Crystal	Symmetry	Case	Functional	Calculated smallest direct gap [eV]
Al2Ga2InP5	I-4m2, no. 119	(100) slab, 7.8 Å slab	PBEsol	1.460
HgZnTe2	I-42d	-	HSE12s	1.075
Ag2SrGeS4	I222, no. 23	(001) slab, 3.8 Å slab	HISS+SOC	3.377
NiPt2Ti3Si3	Imm2, no. 44	(010) slab, 12.2 Å slab	BEEF-vdW	0.263